Formula, Space group, Case, Theory, Remark, Result
NbTa, P4/nmm, (1 1 0)-oriented surface, DFT (r2SCAN), -, specific surface energy 2.38 J/m²
Ti3Sr4GeO12, Im-3m, (4 1 1)-oriented surface, DFT (r2SCAN), -, specific surface energy 1.21 J/m²
PtInSi4P3, P1, (011) surface, DFT (PBEsol), may be polar, specific surface energy 1.09 J/m²
CoHfGe, Pnma, -, DFT (r2SCAN), -, "root mean square Fermi velocity 2.09 10⁵ m/s; ω_p,a 1.64 eV; b-axis plasma frequency 1.69 eV; c-axis plasma frequency 1.95 eV"
Sn4RhSm4, C2/m, -, DFT (PBEsol), -, atomic volume 25.9 A^3/atom
BeZnMg3Te5, P1, -, r²SCAN+rVV10, -, density 4.36 g/cm3; E_hull (compound itself excluded from the hull) 26 meV/atom; E_coh per atom 3.13 eV per atom
NbTe2I2, P-1, -, r²SCAN+rVV10, -, shear modulus 13 GPa; E 33 GPa
Os2TaZr, Fm-3m, (3 3 1)-oriented surface, DFT (r2SCAN), -, WF 3.81 eV